Calculated properties

Task: estimate the scattering in proportion to the density of states in r2SCAN with spin-orbit coupling result for ScAsTe (Pnma) (temperature: 300, doping: 20).
Answer: Seebeck coefficient with 10²⁰ electrons per cm³ at 300 K, with scattering in proportion to the density of states -64 μV/K and Seebeck coefficient with 10²⁰ holes per cm³ at 300 K, with scattering in proportion to the density of states 85 μV/K